gas-phase dissociative ionization e⁻ + Hf(OMe)4(thf) → Hf(OMe)4 + THF⁺ + 2 e⁻, thf: tetrahydrofuran by B2GP-PLYP-D3(BJ)//ωB97X-D3(BJ) (remark: not checked against measurements) → thermochemical threshold energy at 0 K 9.93 eV
gas-phase dissociative ionization e⁻ + Ti(OMe)4(AsH3) → Ti(OMe)4⁺ + AsH3 + 2 e⁻ by r2SCAN-D4//ωB97X-D3(BJ) (remark: not checked against measurements) → thermochemical threshold energy at 0 K 8.66 eV
gas-phase dissociative electron capture by [YCl3(py)] producing [YCl3]⁻ and neutral pyridine, py: pyridine by PBE0-D3(BJ)//ωB97X-D3(BJ) (remark: not checked against measurements) → thermochemical threshold energy at 0 K 0.08 eV
the gas-phase dissociative ionization e⁻ + Fe(CO)4(N2) → Fe(CO)4⁺ + N2 + 2 e⁻ by B2GP-PLYP-D3(BJ)//ωB97X-D3(BJ) (remark: this method's mean absolute error is over its lab check's limit; the double hybrid and the other functionals disagree; a ground state's spin is unsure) → thermochemical threshold energy at 0 K 9.50 eV
gas-phase dissociative electron attachment e⁻ + IrCp(NCMe) → IrCp⁻ + MeCN, NCMe: acetonitrile by B2GP-PLYP-D3(BJ)//ωB97X-D3(BJ) (remark: not checked against measurements) → thermochemical threshold energy at 0 K 2.12 eV
gas-phase ion-pair formation e⁻ + BMe2(dmp) → BMe(dmp)⁺ + CH3⁻ + e⁻, dmp: 3-dimethylaminopropyl by B2GP-PLYP-D3(BJ)//ωB97X-D3(BJ) (remark: not checked against measurements) → thermochemical threshold energy at 0 K 8.05 eV
gas-phase dissociative ionization e⁻ + CoFCl(tmeda) → CoCl(tmeda) + F⁺ + 2 e⁻, tmeda: tetramethylethylenediamine by PBE0-D3(BJ)//ωB97X-D3(BJ) (remark: not checked against measurements) → thermochemical threshold energy at 0 K 22.55 eV
gas-phase dissociative ionization e⁻ + S(OEt)2 → S(OEt)⁺ + OEt + 2 e⁻ by PBE0-D3(BJ)//ωB97X-D3(BJ) (remark: not checked against measurements; a structure keeps a stray imaginary mode) → thermochemical threshold energy at 0 K 11.13 eV